DFT results

| crystal | case | theory | remark | quadrupole coupling C_Q of ²H [MHz] | field-gradient asymmetry η |
|---|---|---|---|---|---|
| amorphous In-Ga-Zn-O (In:Ga:Zn = 2:3:1) | H atom (of a hydroxyl; nearest O at 0.971 and 2.47 Å; its O has Ga at 2.18 Å (which has 5 O), In at 2.21 Å (6 O), In at 2.45 Å (4 O)) at interstitial H (charge -1; as a hydroxyl; nearest metals Ga at 2.5 Å, In at 2.7 Å, Ga at 2.9 Å, In at 2.9 Å and Ga at 3.1 Å) | r2SCAN meta-GGA | such values missed their lab check, which had only other elements; a learned potential made the glass; metals trap two of the electrons, and in HSE06 such forms are almost never as stable as charge +1 | 0.291 | 0.02 |
| amorphous InGaZnO₄ | H atom (of a hydroxyl; nearest O at 0.983 and 1.73 Å; its O has In at 2.15 Å (which has 5 O), In at 2.20 Å (6 O)) at an O vacancy holding two H (charge 0; as one H on metal and a hydroxyl; the missing O was bonded to 3 In; nearest metals In at 2.0 Å, In at 2.2 Å, In at 2.3 Å, Zn at 3.0 Å and In at 3.2 Å) | HSE06 on r2SCAN geometries | such values missed their lab check, which had only other elements; a learned potential made the glass; includes a lasting rearrangement of the glass | 0.231 | 0.06 |